DFT results

compound	space group	system	method	remark	result
Pb2TeS	P4/mmm	-	r²SCAN	-	ρ 7.657 g/cm3; nearest-neighbor distance averaged over all atoms 3.145 angstrom; a-axis length 4.447 angstrom; c 6.294 angstrom; mean distance between the lead site and the 6 closest atoms 3.145 angstrom
manganese cobalt silicide (Mn<sub>2</sub>Co<sub>5</sub>Si)	Pbam	-	vdW-DF2	doubtful: the result may owe much to the strain of another method's geometry	spin polarization ratio near the Fermi energy 2.11 %; largest single-site spin moment (m<sub>max</sub>) 2.668 μ_B
Ta10Nb3	P-1	at 6 GPa	r²SCAN	-	mean atomic volume 18 Å³ per atom
magnesium vanadium oxide (Mg<sub>2</sub>V<sub>3</sub>O<sub>8</sub>)	C2/m	+3% biaxial (001) strain at constant perpendicular cell length	r²SCAN	-	net spin moment 0.1 μB/atom